First-principles data

Ga₇Fe₁₀Nb₃ [Immm], double counting: fixed, bands: r2scan, kelvin: 600 by r2SCAN+DMFT at 600 K with a fixed double counting => DMFT magnetic-ion character of the band-edge states (lesser of the two edge values, 0 if there is no gap or a broad band defines it) 0.00 %
Ti₄HfN (111̄) [C2/c] by r2SCAN => E_surf 2.27 J/m2
Sb₂SiTe₄ [R3̄m] by HSE06 with spin-orbit coupling => HSE06+SOC band gap 0.07 eV, VBM spin splitting (HSE06) 0.000 meV, linear spin-splitting coefficient at the valence band maximum (HSE06) 0.00 eV Å, Rashba contribution to the spin texture at the valence band edge (HSE06) 0.00 %, HSE06 spin-splitting energy ΔE at the CBM 0.000 meV, coefficient of the k-linear term in the conduction-band-edge spin splitting calculated with HSE06 0.00 eV Å
MnGe [P6/mmm], (30-31) surface by r2SCAN => E_surf 1.27 J/m2